Compound; Space group; Case; Method; Theoretical band gap [eV]
SrGeTeO6; P312; (11-20) surface, 7.6 Å film; HSE06 hybrid DFT; 3.48
SrGe₂P₂; R3̄m, #166; sheet, 2L; HSE06 hybrid DFT; 0.32
Co2Si3; P-3m1; (0001) surface, 13.9 Å film; DFT (PBEsol); 0.00
(112̄0)-oriented Ti₄TaRu₃Cu₂ surface; R3m, #160; slab thickness = 8.7 Å; r2SCAN+rVV10; 0.00
(100)-oriented RhAgTe₄ surface; P2/m, #10; slab thickness = 15.4 Å; HSE06 hybrid DFT; 0.00
PdSnSe₃; P2₁/m, #11; -; HSE12s; 0.00
Co₂AsTe₂; P6₃/mmc, #194; sheet, 4L; rVV10; 0.00
InGaSTe; R3m, #160; sheet, 3L; rVV10; 0.25
Bi₂InSbTe₆; -; (010) film, thickness ≈ 10 Å, indices referred to the ordered cell, V substituted for the outermost Sb; r2SCAN meta-GGA; 0.00
Ru₆Co₆Cu₃Ni; Fmm2, #42; -; r2SCAN meta-GGA; 0.00
Mg₂Cd₂HgSeTe₄; Cm, #8; -; r2SCAN meta-GGA; 1.22
Cu₃Ga; Pm3̄m, #221; -; DFT-LDA; 0.00